aqueous-phase attack of the OH⁻ ion that cleaves the Si–N bond of Si(NH₂)F₂-NHSiH₃ (a cluster representing silicon nitride), 3 additional explicit water molecules, 1 M etchant, associative mechanism by r2SCAN-D4/SMD//B3LYP-D4 (remark: this method missed its lab check; ωB97M-V's Si-N barriers are far below those from measured etch rates) -> Gibbs free energy barrier at 25 °C (largest rise from the reactants or any preceding minimum) 47.7 kJ mol⁻¹, per-bond log10 TST rate (rate in s⁻¹) for 1 M etchant at T = 25 °C 4.4
gas-phase dissociative ionization e⁻ + n-Si4H10 → SiH3SiH2SiH2⁺ + SiH3 + 2 e⁻, parent molecule: tetrasilane by CCSD(T)//ωB97X-D3(BJ) (remark: not checked against measurements) -> 0 K thermochemical threshold energy 10.07 eV
MgCuSn (F-43m), r2SCAN structure by LAK -> average Fermi velocity 11.2 ×10⁵ m/s
amorphous mixed oxide of indium, gallium and zinc in the atomic proportions 1:1:2, O atom (neighbours Ga at 1.84 Å (which has 3 O), Ga at 1.92 Å (5 O), In at 2.21 Å (6 O); 2.84 Å from the defect) at an O vacancy (charge +1; the missing O was bonded to 1 Ga and 2 Zn; nearest metals Ga at 1.8 Å, Zn at 2.0 Å, Zn at 2.4 Å, Zn at 3.5 Å and Zn at 3.7 Å) by HSE06 on r2SCAN geometries (remark: a learned potential made the glass; this form is never the stable one in HSE06) -> s contribution to the local spin moment in the PAW sphere 0.008 electrons, p contribution to the atom's net spin in its projector augmented-wave (PAW) sphere 0.060 electrons
CH₃CH₂CH₃* → CH₃CH₂CH₂* + H* on Al/Rh-terminated RhAl(110) by harmonic transition-state theory on RPBE//rev-vdW-DF2 -> base-10 logarithm of the per-site reverse rate constant in s⁻¹ at 300 °C and unit coverages 9.2, log10 γ at 300 °C, γ = reaction probability per gas-surface collision -13.3
aqueous-phase attack of the OH⁻ ion that cleaves the Si–N bond of SiH(OH)₂-NHSiH₃ (a cluster representing silicon nitride), 3 additional explicit water molecules, 1 M etchant, associative mechanism by DLPNO-CCSD(T)/CBS//B3LYP-D4 plus ωB97M-V/SMD solvation (remark: this method missed its lab check; the change with temperature is unreliable; ωB97M-V's Si-N barriers are far below those from measured etch rates) -> per-bond log10 TST rate (rate in s⁻¹) for 1 M etchant at T = 80 °C 3.9
HfN (Fm3̄m), cobalt dopant on a nitrogen site (Co_N) by PBEsol on r2SCAN geometries (remark: not checked against measurements) -> Co impurity formation energy, referenced to bulk Co and N₂ 5.31 eV
cubic Y₂O₃, nitrogen dopant on an oxygen site (N_O), charge +3, spin 1, about C1 symmetry, nucleus: O with 4 Y at 2.24 to 2.35 Å, 2.94 Å from the atom with the most spin by r2SCAN on HSE06 geometries (remark: this charge is never the stable one) -> nuclear quadrupole coupling constant of ¹⁷O -0.91 MHz, net unpaired spin inside the atomic Voronoi polyhedron 0.015 electrons
N on O's site in amorphous In-Ga-Zn oxide (In:Ga:Zn = 2:1:2), at an O site originally bonded to Zn at 2.03 Å, Zn at 2.08 Å, In at 2.11 Å, In at 2.25 Å by HSE06 (relaxed in HSE06) (remark: a learned potential made the glass; not checked against measurements, and a related check on crystals missed; one site in one model; the glass itself moved as HSE06 relaxed it) -> reaction energy for filling the oxygen vacancy with ½N₂ (charge state 0 → -1, Fermi level at the CBM, negative if favorable) 0.73 eV, reaction energy for filling the oxygen vacancy with ½N₂ (charge state +2 → -1, Fermi level at the CBM, negative if favorable) 1.31 eV
low-density amorphous InGaZnO₄ (5.53 g/cm³), O atom (bonded to 1 In, 1 Ga and 2 Zn at 1.86 to 2.25 Å), quenched structure 6, no defects by r2SCAN with semicore states (remark: such values missed their lab check; a learned potential made the glass; the sign means little, as η is near 1) -> ¹⁷O quadrupole coupling constant (C_Q) 3.05 MHz
reaction Ru(Me-amd)2* → Ru(CH3NC(CH3)NCH2)(Me-amd)* + H* on Ru(10-11), Me-amd: N,N'-dimethylacetamidinate by optB88-vdW//rev-vdW-DF2 (remark: the same calculation in rev-vdW-DF2 missed its lab check) -> activation barrier relative to the adsorbed reactant 0.75 eV
SiOCH, modeled as methylated amorphous SiO₂ with 2.8 Si-CH₃ and 1.4 OH per nm², trimethylamine adsorbed, supercell area of 1.45 nm² by transition-state theory on ωB97M-V//r2SCAN+rVV10 (remark: not checked against measurements; one patch of a glass that a learned potential made; the slab may have a lower form) -> Arrhenius activation energy Ea,des for desorption of the intact molecule, T = 250 °C 0.66 eV, log10(k_des/s⁻¹) for molecular desorption at 150 °C 8.3, log10(k_des/s⁻¹) for molecular desorption at 250 °C 9.8, log10(k_des/s⁻¹) for molecular desorption at 350 °C 10.8, log10(k_des/s⁻¹) for molecular desorption at 450 °C 11.5
substrate-free Hf₀.₅Zr₀.₅O₂ film with a thickness of 8 cation layers, cut parallel to the (011) plane of the polar Pca21 crystal, polar axis c, Hf and Zr in alternate planes, at +3% biaxial strain, with 1 × (OH⁻ added on the positive face and H⁺ added on the negative face) per 40 Å² cell by r2SCAN+rVV10 (remark: not checked against measurements) -> mean d(M–O_2c) at the P⁻ surface 2.08 angstrom, average Bader charge of O bonded to 2 cations at the negative polar face -1.32 e, mean d(M–O_3c) at the P⁻ surface 2.14 angstrom, average Bader charge of O bonded to 3 cations at the negative polar face -1.32 e, average bond length of OH coordinated to 2 cations on the negatively polarized surface 2.23 angstrom, mean Bader charge on OH bonded to 2 cations at the negative polar face -0.72 e
reaction Rh(Me-amd)(CO)* → Rh(Me-amd)* + CO* on Rh(111), Me-amd: N,N'-dimethylacetamidinate by RPBE//rev-vdW-DF2 (remark: this method puts whole depositions too far uphill) -> reaction energy at infinite separation of the adsorbed species 0.67 eV
4H-SiC (P63mc), interstitial O, 4H polytype, neutral, 1e20 defects/cm³, averaged over directions by r2SCAN + T-matrix and Boltzmann transport (remark: this method missed its lab check; rough, as an atom is too loosely held to be harmonic; its structure depends on the supercell's size) -> drop in κ_lat at T = 300 K 37 %, increase in thermal resistivity at 300 K 1.4 m K/kW
HfO₂, O PKA, monoclinic baddeleyite structure, axes a < b < c, β = 99°, bonded to 3 Hf, 192-atom cell at 0 K, kicked along [0.79 -1 0.68], 33° from pointing at a bonded neighbour, on a line that passes 1.0 Å from the O atom 2.6 Å ahead by r2SCAN molecular dynamics -> peak kinetic energy of the most energetic secondary recoil for a primary recoil of 11.9 eV 0.8 eV, peak kinetic energy of the most energetic secondary recoil for a primary recoil of 14.3 eV 1.0 eV, peak kinetic energy of the most energetic secondary recoil for a primary recoil of 17.2 eV 1.3 eV, peak kinetic energy of the most energetic secondary recoil for a primary recoil of 20.6 eV 1.7 eV, peak kinetic energy of the most energetic secondary recoil for a primary recoil of 24.8 eV 2.0 eV, peak kinetic energy of the most energetic secondary recoil for a primary recoil of 27.1 eV 2.2 eV